DFT results

Ag11V4O16 in P1, neutral oxygen vacancy / r²SCAN+U / vacancy-induced change in total magnetic moment: 0.80 Bohr magnetons
(101) MnP-type zirconium monotelluride surface in Pnma / r²SCAN (remark: on (101), nearest to Zr) / energy barrier for N2 dissociation from the molecularly adsorbed state (r²SCAN): 1.57 eV / N2 dissociation TS energy (r2SCAN): -0.33 eV
LuZnBe(PO4)F4 in Cm / r²SCAN+U, scaled to measurement / Eem(Mn²⁺) from r²SCAN+U: 2.00 eV
KBa2PCl2 in P63/mmc / r²SCAN / bulk modulus B: 25 GPa
Ag2CdGeSe4 in Pmn21 / r²SCAN+rVV10 / ΔHf: -0.35 eV/atom
Pb2SnO4 in Pbam / HSE06+D3 / calculated minimum direct energy gap: 3.17 eV / calculated band gap including spin-orbit coupling: 3.06 eV / density: 8.40 g/cm3 / formation energy ΔEcp relative to the most competing phases: -19 meV/atom
K3Gd3O5NH in Cmc21 / HSE06 / calculated minimum direct energy gap: 4.63 eV / calculated band gap including spin-orbit coupling: 4.61 eV
Co19Si8B4 in C2 / r²SCAN / bulk modulus B: 236 GPa
Ni2PdTe2 in P21/m / r²SCAN / shear modulus: 23 GPa / elastic modulus (E): 62 GPa
Lu3MgAs3Te in P-3m1 / r²SCAN+rVV10 / density: 7.56 g/cm3 / formation energy ΔEcp relative to the most competing phases: 172 meV/atom / cohesive energy: 4.77 eV/atom / electronic density of states at the Fermi level N(EF): 0.26 per eV per atom
Ba2AgRuO6 in C2/m / r²SCAN / ΔHf: -1.75 eV/atom
(021) HfW7 surface in C2/m / r²SCAN / γ_surf: 3.49 J/m^2